Simulation summary

Calculations on ZrTa₂N₃ (I4/mmm, No. 139) with DFT (PBE) (remark: without LO-TO splitting) yield a top optical phonon of 564 cm⁻¹. With RPBE, we obtain for B2 CoTi (Pm3̄m, No. 221) (remark: doubtful) a net moment of 0.4 μB per atom.